| crystal | case | functional | remark | result |
|---|---|---|---|---|
| a-InGaZnO4 at a low density of 5.53 g/cm³ | O atom (bonded to 3 In and 1 Zn at 1.99 to 2.30 Å), defect-free, melt-quenched sample 8 | DFT-r2SCAN | such values missed their lab check; a learned potential made the glass | quadrupole coupling C_Q of ¹⁷O -1.03 MHz; field-gradient asymmetry η 0.55 |
| non-crystalline In–Ga–Zn oxide with [In]:[Ga]:[Zn] = 2:1:2 | O atom (bonded to 2 In and 2 Zn at 1.94 to 2.21 Å), defect-free, melt-quenched sample 4 | HSE06 on r2SCAN geometries | such values missed their lab check; a learned potential made the glass; the sign means little, as η is near 1 | quadrupole coupling C_Q of ¹⁷O 2.41 MHz |
| amorphous In-Ga-Zn oxide (In:Ga:Zn = 10:1:1) | O atom (bonded to 4 In at 2.21 to 2.30 Å), defect-free, quenched sample 4 | DFT-r2SCAN | such values missed their lab check; a learned potential made the glass; the sign means little, as η is near 1 | quadrupole coupling C_Q of ¹⁷O 1.41 MHz; field-gradient asymmetry η 0.92 |
| non-crystalline In–Ga–Zn oxide with [In]:[Ga]:[Zn] = 5:1:3 | O atom (bonded to 2 In, 1 Ga and 1 Zn; 2.71 Å from the defect) at an O vacancy holding two H (charge 0; as two H on metals; the missing O was bonded to 2 In and 1 Zn; nearest metals In at 2.1 Å, In at 2.1 Å, Zn at 2.2 Å, In at 3.2 Å and Zn at 3.2 Å) | DFT-r2SCAN | such values missed their lab check; a learned potential made the glass; the sign means little, as η is near 1 | quadrupole coupling C_Q of ¹⁷O -1.86 MHz; field-gradient asymmetry η 0.92 |
| non-crystalline In-Zn oxide of metal composition In:Zn = 1:3 | O atom (bonded to 2 In and 2 Zn; 2.94 Å from the defect) at an O vacancy (charge +2; the missing O was bonded to 2 In and 2 Zn; nearest metals In at 2.2 Å, Zn at 2.5 Å, Zn at 2.5 Å, In at 2.7 Å and In at 3.2 Å) | LAK on r2SCAN geometries | such values missed their lab check; a learned potential made the glass | quadrupole coupling C_Q of ¹⁷O -3.01 MHz |
| non-crystalline In–Ga–Zn oxide with [In]:[Ga]:[Zn] = 2:1:1 | O atom (bonded to 2 In and 1 Ga at 1.87 to 2.20 Å), defect-free, melt-quenched sample 2 | HSE06 on r2SCAN geometries | such values missed their lab check; a learned potential made the glass | quadrupole coupling C_Q of ¹⁷O 4.65 MHz |
| non-crystalline In–Ga–Zn oxide with [In]:[Ga]:[Zn] = 1:3:2 | O atom (bonded to 2 Ga and 1 Zn at 1.84 to 1.93 Å), defect-free, melt-quenched sample 7 | r2SCAN with semicore states | such values missed their lab check; a learned potential made the glass | quadrupole coupling C_Q of ¹⁷O 5.46 MHz |
| non-crystalline In–Ga–Zn oxide with [In]:[Ga]:[Zn] = 4:2:3 | O atom (bonded to 2 In and 2 Zn; 3.50 Å from the defect) at interstitial H (charge +1; as a hydroxyl; nearest metals Zn at 2.2 Å, Zn at 2.6 Å, In at 2.6 Å, In at 2.7 Å and In at 2.8 Å) | DFT-r2SCAN | such values missed their lab check; a learned potential made the glass | quadrupole coupling C_Q of ¹⁷O 1.50 MHz; field-gradient asymmetry η 0.75 |
| non-crystalline In-Ga oxide of metal composition In:Ga = 1:1 | O atom (bonded to 3 In and 1 Ga; 2.66 Å from the defect) at interstitial H (charge +1; as a hydroxyl; nearest metals Ga at 2.4 Å, In at 2.7 Å, Ga at 2.8 Å, In at 2.9 Å and In at 3.1 Å) | LAK on r2SCAN geometries | such values missed their lab check; a learned potential made the glass; includes a lasting rearrangement of the glass | quadrupole coupling C_Q of ¹⁷O 1.45 MHz |
| non-crystalline In–Ga–Zn oxide with [In]:[Ga]:[Zn] = 3:1:2 | O atom (bonded to 2 In, 1 Ga and 1 Zn at 2.05 to 2.17 Å), defect-free, melt-quenched sample 5 | r2SCAN with semicore states | such values missed their lab check; a learned potential made the glass | quadrupole coupling C_Q of ¹⁷O 2.62 MHz |
| non-crystalline In–Ga–Zn oxide with [In]:[Ga]:[Zn] = 3:1:1 | O atom (bonded to 3 In and 1 Zn; 2.86 Å from the defect) at an O vacancy holding two H (charge +2; as one H on metal and a hydroxyl; the missing O was bonded to 3 In and 1 Ga; nearest metals Ga at 1.7 Å, In at 2.3 Å, In at 2.6 Å, In at 2.9 Å and In at 3.3 Å) | LAK on r2SCAN geometries | such values missed their lab check; a learned potential made the glass; the sign means little, as η is near 1 | quadrupole coupling C_Q of ¹⁷O -3.32 MHz |
| non-crystalline In–Ga–Zn oxide with [In]:[Ga]:[Zn] = 2:2:1 | O atom (bonded to 2 Ga; 3.29 Å from the defect) at interstitial H (charge +1; as a hydroxyl; nearest metals Ga at 2.5 Å, Ga at 2.5 Å, In at 2.6 Å, Ga at 2.7 Å and In at 3.1 Å) | HSE06 on r2SCAN geometries | such values missed their lab check; a learned potential made the glass | quadrupole coupling C_Q of ¹⁷O -6.03 MHz |
| non-crystalline In–Ga–Zn oxide with [In]:[Ga]:[Zn] = 1:4:1 | O atom (bonded to 1 In and 2 Ga; to 1 In and 3 Ga without the defect; 3.29 Å from the defect) at interstitial H (charge +1; as a hydroxyl; nearest metals Ga at 2.4 Å, Ga at 2.5 Å, Ga at 2.6 Å, Ga at 2.6 Å and In at 2.7 Å) | DFT-r2SCAN | such values missed their lab check; a learned potential made the glass | quadrupole coupling C_Q of ¹⁷O 2.28 MHz; field-gradient asymmetry η 0.29 |
| non-crystalline In–Ga–Zn oxide with [In]:[Ga]:[Zn] = 1:1:4 | O atom (bonded to 1 In, 1 Ga and 2 Zn at 1.87 to 2.32 Å), defect-free, melt-quenched sample 1 | HSE06 on r2SCAN geometries | such values missed their lab check; a learned potential made the glass | quadrupole coupling C_Q of ¹⁷O 1.68 MHz |
| non-crystalline In-Ga oxide of metal composition In:Ga = 3:1 | O atom (bonded to 3 In; to 4 In without the defect; 3.07 Å from the defect) at an O vacancy holding two H (charge +2; as one H on metal and a hydroxyl; the missing O was bonded to 3 In; nearest metals In at 1.8 Å, In at 2.2 Å, In at 2.3 Å, In at 3.7 Å and In at 3.7 Å) | HSE06 on r2SCAN geometries | such values missed their lab check; a learned potential made the glass; the sign means little, as η is near 1 | quadrupole coupling C_Q of ¹⁷O 3.07 MHz |
| non-crystalline In–Ga–Zn oxide with [In]:[Ga]:[Zn] = 3:2:1 | O atom (bonded to 3 In; 3.24 Å from the defect) at interstitial H (charge -1; as H on metal; nearest metals In at 1.7 Å, Zn at 2.8 Å, In at 3.1 Å, Ga at 3.2 Å and Ga at 3.2 Å) | DFT-r2SCAN | such values missed their lab check; a learned potential made the glass; usually not the lowest form at this charge | quadrupole coupling C_Q of ¹⁷O 4.88 MHz; field-gradient asymmetry η 0.50 |